Relaxed structures from a DFT study of these cases:
- tricarbonyl(trimethylenemethane)ruthenium adsorbed on a full inhibitor layer of methanesulfonic acid (bound by MeSO3H → CH3SO3* + ½ H2; 5.6 per nm²) on bare TiN(100)
- the reaction [CH3O3S]* + Ru(tmm)(CO)3 → [CH3O3S]Ru(tmm)(CO)2* + CO (Ru(tmm)(CO)3 = tricarbonyl(trimethylenemethane)ruthenium) at a full inhibitor layer of methanesulfonic acid (bound by MeSO3H → CH3SO3* + ½ H2; 5.6 per nm²) on bare TiN(100)
- the reaction Ru(tmm)(CO)3 → Ru(tmm)(CO)2* + CO* (Ru(tmm)(CO)3 = tricarbonyl(trimethylenemethane)ruthenium) at a full inhibitor layer of methanesulfonic acid (bound by MeSO3H → CH3SO3* + ½ H2; 5.6 per nm²) on bare TiN(100)
- tricarbonyl(trimethylenemethane)ruthenium adsorbed on a full inhibitor layer of methanesulfonic acid (bound by MeSO3H → CH3SO3* + ½ H2; 5.6 per nm²), less one molecule per cell, on bare TiN(100)
- the reaction Ru(tmm)(CO)3 → Ru(tmm)(CO)2* + CO* (Ru(tmm)(CO)3 = tricarbonyl(trimethylenemethane)ruthenium) at a full inhibitor layer of methanesulfonic acid (bound by MeSO3H → CH3SO3* + ½ H2; 5.6 per nm²), less one molecule per cell, on bare TiN(100)
- the reaction [CH3O3S]* + Ru(tmm)(CO)3 → [CH3O3S]Ru(tmm)(CO)2* + CO (Ru(tmm)(CO)3 = tricarbonyl(trimethylenemethane)ruthenium) at a full inhibitor layer of methanesulfonic acid (bound by MeSO3H → CH3SO3* + ½ H2; 5.6 per nm²), less one molecule per cell, on bare TiN(100)

They can include metastable forms and reference structures, such as a clean host or a free molecule. Learned potentials proposed many of the starting structures, and made any amorphous part.

A slab (C16H36N80O32RuS10Ti80), relaxed in r2SCAN+rVV10 with the first 80 atoms held:
255
Lattice="13.3585 0 0 0 13.3585 0 0 0 30" pbc="T T F"
N 0 0 6
N 6.679 0 6
Ti 4.676 0.668 6
Ti 11.355 0.668 6
N 2.672 1.336 6
N 9.351 1.336 6
Ti 0.668 2.004 6
Ti 7.347 2.004 6
N 5.343 2.672 6
N 12.023 2.672 6
Ti 3.34 3.34 6
Ti 10.019 3.34 6
N 1.336 4.008 6
N 8.015 4.008 6
Ti 6.011 4.676 6
Ti 12.691 4.676 6
N 4.008 5.343 6
N 10.687 5.343 6
Ti 2.004 6.011 6
Ti 8.683 6.011 6
N 0 6.679 6
N 6.679 6.679 6
Ti 4.676 7.347 6
Ti 11.355 7.347 6
N 2.672 8.015 6
N 9.351 8.015 6
Ti 0.668 8.683 6
Ti 7.347 8.683 6
N 5.343 9.351 6
N 12.023 9.351 6
Ti 3.34 10.019 6
Ti 10.019 10.019 6
N 1.336 10.687 6
N 8.015 10.687 6
Ti 6.011 11.355 6
Ti 12.691 11.355 6
N 4.008 12.023 6
N 10.687 12.023 6
Ti 2.004 12.691 6
Ti 8.683 12.691 6
Ti 0 0 8.112
Ti 6.679 0 8.112
N 4.676 0.668 8.112
N 11.355 0.668 8.112
Ti 2.672 1.336 8.112
Ti 9.351 1.336 8.112
N 0.668 2.004 8.112
N 7.347 2.004 8.112
Ti 5.343 2.672 8.112
Ti 12.023 2.672 8.112
N 3.34 3.34 8.112
N 10.019 3.34 8.112
Ti 1.336 4.008 8.112
Ti 8.015 4.008 8.112
N 6.011 4.676 8.112
N 12.691 4.676 8.112
Ti 4.008 5.343 8.112
Ti 10.687 5.343 8.112
N 2.004 6.011 8.112
N 8.683 6.011 8.112
Ti 0 6.679 8.112
Ti 6.679 6.679 8.112
N 4.676 7.347 8.112
N 11.355 7.347 8.112
Ti 2.672 8.015 8.112
Ti 9.351 8.015 8.112
N 0.668 8.683 8.112
N 7.347 8.683 8.112
Ti 5.343 9.351 8.112
Ti 12.023 9.351 8.112
N 3.34 10.019 8.112
N 10.019 10.019 8.112
Ti 1.336 10.687 8.112
Ti 8.015 10.687 8.112
N 6.011 11.355 8.112
N 12.691 11.355 8.112
Ti 4.008 12.023 8.112
Ti 10.687 12.023 8.112
N 2.004 12.691 8.112
N 8.683 12.691 8.112
Ti 4.677 0.666 10.222
Ti 11.354 0.669 10.23
Ti 0.668 1.998 10.228
Ti 7.346 2.007 10.225
Ti 3.337 3.343 10.226
Ti 10.021 3.335 10.223
Ti 6.012 4.672 10.223
Ti 12.688 4.678 10.226
Ti 2.005 6.009 10.223
Ti 8.68 6.014 10.225
Ti 11.356 7.344 10.223
Ti 4.674 7.351 10.225
Ti 0.666 8.687 10.228
Ti 7.349 8.68 10.223
Ti 3.343 10.015 10.222
Ti 10.018 10.023 10.23
Ti 6.013 11.358 10.224
Ti 12.691 11.354 10.233
Ti 2 12.695 10.23
Ti 8.688 12.687 10.226
N 6.682 0.001 10.255
N 2.672 1.337 10.258
N 9.35 1.335 10.257
N 5.341 2.671 10.257
N 12.024 2.672 10.257
N 1.333 4.006 10.256
N 8.016 4.008 10.255
N 4.009 5.344 10.256
N 10.685 5.342 10.256
N 0.001 6.68 10.257
N 6.677 6.678 10.256
N 2.67 8.015 10.257
N 9.352 8.016 10.255
N 5.346 9.352 10.256
N 12.021 9.351 10.258
N 1.337 10.688 10.257
N 8.015 10.686 10.257
N 4.007 12.023 10.254
N 10.689 12.023 10.262
N 13.356 13.357 10.264
N 4.685 0.652 12.284
N 11.344 0.685 12.3
N 0.675 1.986 12.293
N 7.338 2.024 12.29
N 10.027 3.322 12.286
N 3.329 3.359 12.291
N 6.019 4.658 12.286
N 12.679 4.694 12.291
N 2.012 5.995 12.285
N 8.672 6.029 12.289
N 11.361 7.326 12.285
N 4.667 7.367 12.292
N 0.66 8.701 12.294
N 7.355 8.665 12.286
N 3.355 10.001 12.279
N 10.009 10.035 12.297
N 12.7 11.339 12.313
N 6.006 11.374 12.29
N 1.996 12.71 12.298
N 8.692 12.674 12.292
Ti 6.684 0.003 12.363
Ti 13.349 -0.001 12.378
Ti 2.671 1.335 12.37
Ti 9.351 1.335 12.367
Ti 5.34 2.671 12.368
Ti 12.023 2.672 12.368
Ti 1.333 4.006 12.364
Ti 8.015 4.008 12.365
Ti 4.009 5.345 12.367
Ti 10.684 5.342 12.367
Ti 0.003 6.68 12.367
Ti 6.675 6.678 12.367
Ti 2.671 8.013 12.367
Ti 9.347 8.012 12.361
Ti 12.017 9.346 12.365
Ti 5.347 9.352 12.368
Ti 1.345 10.69 12.362
Ti 8.015 10.687 12.369
Ti 4.016 12.025 12.359
Ti 10.691 12.025 12.374
O 6.923 0.135 14.376
O 9.119 1.211 14.391
O 2.92 1.451 14.386
O 5.096 2.544 14.386
O 12.264 2.779 14.392
O 1.081 3.891 14.375
O 8.258 4.123 14.381
O 10.437 5.212 14.384
O 4.257 5.461 14.385
O 6.437 6.55 14.387
O 0.255 6.791 14.387
O 2.438 7.877 14.388
O 9.573 8.103 14.389
O 11.754 9.174 14.38
O 5.598 9.471 14.388
O 7.78 10.556 14.391
O 1.654 10.782 14.367
O 3.817 11.893 14.38
O 10.918 12.153 14.436
O 13.071 13.275 14.446
S 7.946 0.81 15.23
S 3.941 2.13 15.24
S 13.294 3.465 15.233
S 9.283 4.792 15.237
S 5.285 6.128 15.24
S 1.288 7.451 15.241
S 10.608 8.757 15.24
S 6.626 10.138 15.243
S 2.661 11.475 15.227
S 12.022 12.654 15.298
H 13.132 10.596 15.428
H 4.96 0.087 15.821
H 0.996 1.437 15.781
H 10.312 2.752 15.802
H 6.308 4.079 15.79
H 2.308 5.399 15.788
H 11.643 6.711 15.788
H 7.639 8.085 15.802
H 3.674 9.433 15.819
H 8.966 12.131 15.814
O 7.408 1.893 16.001
O 3.399 3.208 16.014
O 12.753 4.536 16.018
O 8.745 5.864 16.023
O 4.75 7.199 16.031
O 0.756 8.521 16.037
O 10.082 9.828 16.04
O 6.095 11.211 16.033
O 2.104 12.554 15.989
C 12.728 11.306 16.134
O 11.533 0.194 16.34
C 0.545 2.259 16.332
C 5.888 4.914 16.345
C 1.89 6.234 16.344
C 11.229 7.549 16.343
C 8.534 12.972 16.349
C 4.543 0.932 16.365
C 9.893 3.591 16.351
C 7.221 8.923 16.353
C 3.244 10.275 16.357
H 11.926 10.866 16.714
H 0.146 11.715 16.772
H 13.042 1.915 16.898
H 10.654 4.089 16.944
H 5.035 4.596 16.94
H 6.65 5.403 16.948
H 1.038 5.918 16.94
H 2.653 6.722 16.945
H 12.003 8.046 16.924
H 6.364 8.611 16.944
H 2.377 9.962 16.935
H 7.675 12.663 16.94
H 9.281 0.115 16.96
H 3.693 0.63 16.972
H 5.308 1.431 16.954
H 1.274 2.752 16.971
H 9.048 3.279 16.959
H 10.391 7.235 16.959
H 7.982 9.41 16.958
H 3.99 10.77 16.974
H 11.143 10.59 18.587
H 9.201 12.058 18.735
Ru 11.757 0.061 18.757
C 0.275 0.211 18.755
O 1.413 0.292 18.917
C 11.418 1.9 18.942
O 11.223 2.996 19.242
C 11.655 11.217 19.31
C 9.729 12.673 19.453
H 12.575 10.822 19.723
H 9.136 0.05 19.982
C 10.87 12.11 20.091
C 11.642 13.053 20.86
H 12.573 12.721 21.303
H 11.116 0.464 21.413

A slab (C16H33N80O30RuS9Ti80), relaxed in r2SCAN+rVV10 with the first 80 atoms held:
249
Lattice="13.3585 0 0 0 13.3585 0 0 0 27.5" pbc="T T F"
N 0 0 6
N 6.679 0 6
Ti 4.676 0.668 6
Ti 11.355 0.668 6
N 2.672 1.336 6
N 9.351 1.336 6
Ti 0.668 2.004 6
Ti 7.347 2.004 6
N 5.343 2.672 6
N 12.023 2.672 6
Ti 3.34 3.34 6
Ti 10.019 3.34 6
N 1.336 4.008 6
N 8.015 4.008 6
Ti 6.011 4.676 6
Ti 12.691 4.676 6
N 4.008 5.343 6
N 10.687 5.343 6
Ti 2.004 6.011 6
Ti 8.683 6.011 6
N 0 6.679 6
N 6.679 6.679 6
Ti 4.676 7.347 6
Ti 11.355 7.347 6
N 2.672 8.015 6
N 9.351 8.015 6
Ti 0.668 8.683 6
Ti 7.347 8.683 6
N 5.343 9.351 6
N 12.023 9.351 6
Ti 3.34 10.019 6
Ti 10.019 10.019 6
N 1.336 10.687 6
N 8.015 10.687 6
Ti 6.011 11.355 6
Ti 12.691 11.355 6
N 4.008 12.023 6
N 10.687 12.023 6
Ti 2.004 12.691 6
Ti 8.683 12.691 6
Ti 0 0 8.112
Ti 6.679 0 8.112
N 4.676 0.668 8.112
N 11.355 0.668 8.112
Ti 2.672 1.336 8.112
Ti 9.351 1.336 8.112
N 0.668 2.004 8.112
N 7.347 2.004 8.112
Ti 5.343 2.672 8.112
Ti 12.023 2.672 8.112
N 3.34 3.34 8.112
N 10.019 3.34 8.112
Ti 1.336 4.008 8.112
Ti 8.015 4.008 8.112
N 6.011 4.676 8.112
N 12.691 4.676 8.112
Ti 4.008 5.343 8.112
Ti 10.687 5.343 8.112
N 2.004 6.011 8.112
N 8.683 6.011 8.112
Ti 0 6.679 8.112
Ti 6.679 6.679 8.112
N 4.676 7.347 8.112
N 11.355 7.347 8.112
Ti 2.672 8.015 8.112
Ti 9.351 8.015 8.112
N 0.668 8.683 8.112
N 7.347 8.683 8.112
Ti 5.343 9.351 8.112
Ti 12.023 9.351 8.112
N 3.34 10.019 8.112
N 10.019 10.019 8.112
Ti 1.336 10.687 8.112
Ti 8.015 10.687 8.112
N 6.011 11.355 8.112
N 12.691 11.355 8.112
Ti 4.008 12.023 8.112
Ti 10.687 12.023 8.112
N 2.004 12.691 8.112
N 8.683 12.691 8.112
Ti 4.677 0.664 10.229
Ti 11.348 0.666 10.234
Ti 0.668 1.997 10.232
Ti 7.348 2.011 10.234
Ti 3.338 3.343 10.231
Ti 10.025 3.34 10.228
Ti 6.012 4.673 10.228
Ti 12.692 4.675 10.224
Ti 2 6.005 10.229
Ti 8.673 5.998 10.22
Ti 4.668 7.349 10.23
Ti 11.367 7.322 10.215
N 9.352 8.016 10.237
Ti 0.685 8.683 10.22
Ti 7.33 8.683 10.219
N 12.021 9.351 10.237
Ti 3.345 10.019 10.228
Ti 10.005 10.046 10.224
Ti 6.017 11.361 10.235
Ti 12.7 11.368 10.22
Ti 2.003 12.694 10.231
Ti 8.683 12.69 10.227
N 6.682 0.004 10.262
N 13.357 0.003 10.26
N 2.673 1.337 10.261
N 9.35 1.337 10.261
N 5.342 2.671 10.26
N 12.024 2.669 10.262
N 1.334 4.004 10.261
N 8.017 4.005 10.261
N 4.007 5.344 10.26
N 10.686 5.34 10.251
N 0.004 6.679 10.25
N 6.675 6.679 10.255
N 2.673 8.013 10.259
N 5.341 9.354 10.258
N 1.339 10.688 10.254
N 8.011 10.687 10.255
N 4.008 12.023 10.261
N 10.688 12.026 10.255
Ti 9.359 8.019 12.222
Ti 12.015 9.346 12.221
N 4.686 0.651 12.294
N 11.344 0.681 12.306
N 0.674 1.983 12.298
N 7.342 2.028 12.302
N 10.029 3.326 12.293
N 3.329 3.359 12.297
N 6.022 4.662 12.294
N 12.68 4.692 12.287
N 2.009 5.994 12.293
N 8.678 6.041 12.291
N 4.663 7.368 12.296
N 11.349 7.359 12.333
N 0.649 8.702 12.292
N 7.363 8.665 12.291
N 3.347 10.001 12.294
N 10.025 10.006 12.35
N 12.696 11.327 12.291
N 6.007 11.375 12.305
N 1.994 12.707 12.299
N 8.693 12.673 12.291
Ti 6.686 0.001 12.374
Ti 2.671 1.336 12.371
Ti 9.354 1.338 12.372
Ti 5.346 2.674 12.369
Ti 12.021 2.671 12.377
Ti 1.329 4.007 12.375
Ti 8.028 4.021 12.374
Ti 4.006 5.348 12.37
Ti 10.697 5.358 12.357
Ti 6.675 6.682 12.361
Ti 13.346 6.683 12.356
Ti 2.66 8.015 12.369
Ti 5.35 9.353 12.362
Ti 1.34 10.687 12.36
Ti 8.023 10.679 12.362
Ti 4.008 12.021 12.371
Ti 10.682 12.008 12.362
Ti 13.346 13.348 12.368
O 6.945 0.14 14.403
O 9.133 1.22 14.406
O 2.925 1.452 14.396
O 5.102 2.548 14.393
O 12.254 2.781 14.406
O 1.079 3.872 14.401
O 8.306 4.204 14.401
O 10.518 5.246 14.375
O 4.255 5.47 14.4
O 6.428 6.574 14.385
O 0.2 6.745 14.377
O 2.362 7.894 14.397
O 5.621 9.473 14.395
O 7.822 10.548 14.408
O 1.58 10.795 14.389
O 3.759 11.888 14.405
O 10.896 12.076 14.406
O 13.086 13.167 14.408
S 7.966 0.826 15.25
S 3.954 2.122 15.247
S 9.332 4.92 15.215
S 5.288 6.138 15.245
S 1.2 7.453 15.222
S 6.654 10.127 15.243
S 2.61 11.448 15.249
S 13.299 3.426 15.26
S 11.95 12.714 15.256
O 10.723 8.534 15.43
H 0.967 1.358 15.743
H 7.736 8.089 15.732
H 12.903 10.588 15.662
H 4.984 0.071 15.781
H 6.334 4.093 15.765
H 2.32 5.476 15.793
H 3.646 9.39 15.755
H 8.957 12.144 15.837
H 10.263 2.887 15.918
O 8.823 6.081 15.892
O 7.435 1.915 16.018
O 3.423 3.188 16.046
O 4.755 7.201 16.05
O 0.591 8.523 15.968
O 11.443 0.385 16.116
O 12.78 4.472 16.093
O 6.127 11.182 16.061
O 2.071 12.498 16.068
C 4.565 0.901 16.343
C 0.557 2.18 16.322
C 5.927 4.926 16.333
C 1.854 6.286 16.35
C 7.303 8.903 16.308
C 3.219 10.21 16.327
C 12.53 11.408 16.271
C 9.861 3.766 16.42
C 8.544 12.985 16.387
C 10.676 8.446 16.571
H 3.716 0.577 16.939
H 5.328 1.389 16.945
H 13.07 1.848 16.919
H 1.328 2.652 16.927
H 6.701 5.422 16.916
H 1.029 5.91 16.947
H 2.593 6.817 16.945
H 6.486 8.536 16.925
H 8.057 9.404 16.911
H 2.367 9.873 16.913
H 3.976 10.686 16.945
H 11.682 11.092 16.876
H 13.328 11.807 16.893
H 9.306 0.109 16.993
H 8.982 3.508 17.005
H 10.628 4.261 17.01
H 5.096 4.602 16.955
H 7.683 12.679 16.975
H 12.594 6.448 17.803
H 0.014 8.796 18.062
Ru 10.602 8.328 18.489
C 8.983 7.317 18.622
C 11.992 6.59 18.689
O 8.034 6.696 18.776
C 9.857 10.055 18.803
C 12.734 8.879 18.931
O 9.432 11.103 18.998
H 11.531 5.7 19.1
H 12.831 9.775 19.533
C 12.263 7.688 19.565
C 11.278 7.898 20.582
H 10.797 7.036 21.028
H 11.358 8.776 21.211

A slab (C16H33N80O30RuS9Ti80), relaxed in r2SCAN+rVV10 with the first 80 atoms held:
249
Lattice="13.3585 0 0 0 13.3585 0 0 0 27.5" pbc="T T F"
N 0 0 6
N 6.679 0 6
Ti 4.676 0.668 6
Ti 11.355 0.668 6
N 2.672 1.336 6
N 9.351 1.336 6
Ti 0.668 2.004 6
Ti 7.347 2.004 6
N 5.343 2.672 6
N 12.023 2.672 6
Ti 3.34 3.34 6
Ti 10.019 3.34 6
N 1.336 4.008 6
N 8.015 4.008 6
Ti 6.011 4.676 6
Ti 12.691 4.676 6
N 4.008 5.343 6
N 10.687 5.343 6
Ti 2.004 6.011 6
Ti 8.683 6.011 6
N 0 6.679 6
N 6.679 6.679 6
Ti 4.676 7.347 6
Ti 11.355 7.347 6
N 2.672 8.015 6
N 9.351 8.015 6
Ti 0.668 8.683 6
Ti 7.347 8.683 6
N 5.343 9.351 6
N 12.023 9.351 6
Ti 3.34 10.019 6
Ti 10.019 10.019 6
N 1.336 10.687 6
N 8.015 10.687 6
Ti 6.011 11.355 6
Ti 12.691 11.355 6
N 4.008 12.023 6
N 10.687 12.023 6
Ti 2.004 12.691 6
Ti 8.683 12.691 6
Ti 0 0 8.112
Ti 6.679 0 8.112
N 4.676 0.668 8.112
N 11.355 0.668 8.112
Ti 2.672 1.336 8.112
Ti 9.351 1.336 8.112
N 0.668 2.004 8.112
N 7.347 2.004 8.112
Ti 5.343 2.672 8.112
Ti 12.023 2.672 8.112
N 3.34 3.34 8.112
N 10.019 3.34 8.112
Ti 1.336 4.008 8.112
Ti 8.015 4.008 8.112
N 6.011 4.676 8.112
N 12.691 4.676 8.112
Ti 4.008 5.343 8.112
Ti 10.687 5.343 8.112
N 2.004 6.011 8.112
N 8.683 6.011 8.112
Ti 0 6.679 8.112
Ti 6.679 6.679 8.112
N 4.676 7.347 8.112
N 11.355 7.347 8.112
Ti 2.672 8.015 8.112
Ti 9.351 8.015 8.112
N 0.668 8.683 8.112
N 7.347 8.683 8.112
Ti 5.343 9.351 8.112
Ti 12.023 9.351 8.112
N 3.34 10.019 8.112
N 10.019 10.019 8.112
Ti 1.336 10.687 8.112
Ti 8.015 10.687 8.112
N 6.011 11.355 8.112
N 12.691 11.355 8.112
Ti 4.008 12.023 8.112
Ti 10.687 12.023 8.112
N 2.004 12.691 8.112
N 8.683 12.691 8.112
Ti 4.678 0.666 10.227
Ti 11.349 0.671 10.227
Ti 0.668 1.996 10.228
Ti 7.346 2.008 10.23
Ti 3.337 3.344 10.231
Ti 10.021 3.342 10.226
Ti 6.013 4.673 10.228
Ti 12.693 4.677 10.225
Ti 2.004 6.007 10.234
Ti 8.681 6.017 10.232
Ti 11.346 7.329 10.233
Ti 4.667 7.352 10.233
N 9.351 8.015 10.209
Ti 0.689 8.678 10.218
Ti 7.35 8.677 10.231
N 12.022 9.351 10.232
Ti 3.342 10.017 10.228
Ti 9.996 10.023 10.236
Ti 6.015 11.357 10.233
Ti 12.7 11.371 10.214
N 10.687 12.023 10.249
Ti 2.006 12.693 10.228
Ti 8.683 12.69 10.223
N 6.681 0.002 10.261
N 13.357 0.003 10.258
N 2.674 1.337 10.26
N 9.349 1.338 10.259
N 5.342 2.672 10.26
N 12.023 2.671 10.259
N 1.334 4.005 10.261
N 8.017 4.009 10.261
N 4.008 5.345 10.262
N 10.685 5.34 10.255
N 0.001 6.679 10.253
N 6.676 6.679 10.259
N 2.674 8.012 10.264
N 5.344 9.352 10.26
N 1.339 10.688 10.253
N 8.01 10.686 10.257
N 4.009 12.022 10.26
Ti 12.031 9.356 12.207
N 4.685 0.651 12.29
N 11.343 0.681 12.297
N 0.673 1.979 12.29
N 7.34 2.026 12.299
N 10.028 3.325 12.294
N 3.329 3.358 12.296
N 6.022 4.661 12.293
N 12.681 4.69 12.292
N 2.006 5.996 12.313
N 8.674 6.026 12.292
N 4.663 7.368 12.302
N 11.373 7.35 12.327
Ti 9.363 8.017 12.289
N 0.652 8.705 12.29
N 7.35 8.669 12.291
N 3.348 10.001 12.295
N 10.032 10.031 12.332
N 12.698 11.328 12.286
N 6.008 11.373 12.31
N 1.993 12.706 12.297
N 8.692 12.675 12.288
Ti 6.686 0.001 12.373
Ti 2.671 1.334 12.372
Ti 9.351 1.338 12.37
Ti 5.345 2.672 12.372
Ti 12.021 2.665 12.372
Ti 1.326 4.005 12.375
Ti 8.027 4.024 12.381
Ti 4.008 5.348 12.373
Ti 10.695 5.345 12.366
Ti 6.677 6.681 12.368
Ti 13.346 6.686 12.365
Ti 2.653 8.015 12.38
Ti 5.354 9.351 12.371
Ti 1.344 10.689 12.363
Ti 8.016 10.681 12.366
Ti 4.008 12.019 12.374
Ti 10.68 12.01 12.354
Ti 13.346 13.345 12.368
O 6.942 0.135 14.399
O 9.128 1.22 14.402
O 2.924 1.447 14.392
O 5.101 2.542 14.391
O 12.248 2.74 14.394
O 1.069 3.832 14.387
O 8.301 4.197 14.41
O 10.507 5.244 14.387
O 4.27 5.468 14.396
O 6.447 6.564 14.389
O 0.143 6.831 14.419
O 2.318 7.934 14.441
C 9.855 8.297 14.421
O 5.635 9.468 14.409
O 7.839 10.524 14.423
O 1.587 10.776 14.389
O 3.756 11.896 14.394
O 10.88 12.074 14.389
O 13.076 13.156 14.4
S 7.959 0.827 15.246
S 3.95 2.12 15.245
S 13.287 3.394 15.249
S 9.331 4.896 15.236
S 5.296 6.145 15.244
S 2.612 11.448 15.247
S 11.94 12.696 15.246
S 1.21 7.406 15.28
S 6.66 10.13 15.26
O 10.378 8.634 15.367
H 2.247 5.345 15.594
H 12.892 10.566 15.622
H 4.978 0.074 15.794
H 0.962 1.336 15.759
H 6.318 4.098 15.799
H 7.622 8.045 15.829
H 3.694 9.419 15.751
H 8.951 12.149 15.841
H 10.284 2.856 15.894
O 8.828 6.04 15.946
O 7.421 1.916 16.008
O 3.414 3.193 16.032
O 4.76 7.223 16.025
O 6.136 11.208 16.046
O 11.438 0.361 16.115
O 12.762 4.452 16.06
O 2.059 12.5 16.05
O 0.653 8.417 16.174
C 12.515 11.376 16.241
C 0.546 2.163 16.327
C 1.894 6.133 16.253
C 3.245 10.227 16.323
C 4.552 0.905 16.351
C 9.871 3.718 16.414
C 5.914 4.941 16.353
C 7.274 8.919 16.373
C 8.541 12.993 16.388
H 2.726 6.579 16.792
H 11.669 11.046 16.843
H 3.698 0.58 16.94
H 13.06 1.834 16.927
H 1.311 2.646 16.93
H 6.689 5.436 16.935
H 1.114 5.778 16.919
H 8.084 9.389 16.93
H 2.403 9.867 16.911
H 3.983 10.723 16.949
H 13.31 11.771 16.869
H 9.307 0.124 16.984
H 5.307 1.396 16.96
H 8.99 3.437 16.987
H 10.624 4.207 17.026
H 5.075 4.635 16.974
H 6.452 8.647 17.031
H 7.681 12.694 16.981
H 11.045 8.442 17.596
H 12.17 6.238 17.672
Ru 0.403 8.46 18.505
C 11.514 8.69 18.538
C 12.597 6.523 18.628
C 0.827 10.253 18.855
C 2.11 7.825 18.97
H 11.167 9.586 19.039
H 13.087 5.737 19.191
O 1.037 11.33 19.213
C 12.052 7.635 19.328
O 3.118 7.438 19.375
C 12.875 8.097 20.422
H 0.041 7.362 21.02
H 12.571 8.991 20.954
